When the Sn–vacancy complex (Sn_Ga–v_N) in wurtzite GaN (space group P63mc, No. 186) (charge +1, spin 1/2, about C1 symmetry, nucleus: Ga with 4 N at 1.93 to 1.95 Å, 3.13 Å from the atom with the most spin) is calculated with DD-PBE0 on HSE06 geometries, the ⁶⁹Ga quadrupole coupling constant is -4.72 MHz and the N↑ − N↓ in the atom's Voronoi cell is 0.007 electrons.